Crystal	System	Method	Remark	Result
amorphous multicomponent oxide with In, Ga and Zn cations in a mole ratio of 1:4:1	In atom (bonded to 5 O; 2.95 Å from the defect) at interstitial H (charge -1; as a hydroxyl; nearest metals Ga at 2.4 Å, Ga at 2.4 Å, Ga at 2.5 Å, In at 2.7 Å and In at 2.9 Å)	r2SCAN	such values missed their lab check, which had only other elements; a learned potential made the glass; metals trap two of the electrons, and in HSE06 such forms are almost never as stable as charge +1; includes a lasting rearrangement of the glass	QCC C_Q for In-115 162 MHz; asymmetry ηQ of the quadrupole coupling tensor 0.21
amorphous In2O3	In atom (bonded to 6 O at 2.10 to 2.32 Å), defect-free, quenched sample 4	HSE06 on r²SCAN geometries	such values missed their lab check, which had only other elements; a learned potential made the glass	QCC C_Q for In-115 193 MHz
amorphous multicomponent oxide with In, Ga and Zn cations in a mole ratio of 3:2:1	In atom (bonded to 5 O; to 6 O without the defect; 2.23 Å from the defect) at an O vacancy (charge +2; the missing O was bonded to 2 In and 2 Ga; nearest metals In at 2.2 Å, Ga at 2.2 Å, Ga at 2.3 Å, In at 2.4 Å and In at 3.0 Å)	HSE06 on r²SCAN geometries	such values missed their lab check, which had only other elements; a learned potential made the glass; includes a lasting rearrangement of the glass	QCC C_Q for In-115 -283 MHz
amorphous In-Zn-O with In:Zn = 5:1	In atom (bonded to 6 O at 2.06 to 2.36 Å), defect-free, quenched sample 1	r²SCAN with semicore states	such values missed their lab check, which had only other elements; a learned potential made the glass	QCC C_Q for In-115 -259 MHz